According to AM05, chromium disilicide (Fddd, #70) has a calculated band gap of 0.00 eV. In the lab, CrSi2 (C40, P6222) shows a band gap of 0.35 eV (single crystal).